Calculations on Ag$_3$Sn [#187] with PBEsol (remark: doubtful) yield a N(E) within ~0.2 eV of E$_F$ of 0.300 states/eV per atom and a ⟨v$_F$⟩ of 10.97 10⁵ m/s. With PBE, we obtain for cubic BAs [F-43m] a m$_e$* of 0.30 m₀. With LDA, we obtain for Fe$_2$CoNi [#123] (-2.25% uniaxial strain along [100]) a magnetization M of 1.63 μB per atom. Calculations on Pb$_3$ZrSn$_2$O$_9$ [#164] with SevenNet-0 (machine-learned potential) yield a volume of 14.3 A^3/atom. Calculations on CdMnGeO$_4$ [#74] with MACE-MPA-0 (machine-learned potential) yield a lowest zone-centre optic mode frequency (negative when imaginary) of 74.22 cm⁻¹. With r²SCAN, we obtain for a 2D slab of HgCl$_2$ (on the lattice of CdCl2) a CBM depth below vacuum of 4.82 eV. Calculations on AlBiO$_4$ [#186] with PBEsol yield a volume of 25.8 A^3/atom. With PET-MAD-S 1.6 (machine-learned potential), we obtain for ordered Sn$_{0.875}$Si$_{0.125}$ [#8] (-0.75% biaxial strain in the (001) plane) a strain-induced change in total energy of 0.892 meV per atom and a mean in-plane stress (negative in compression) of -0.589 GPa.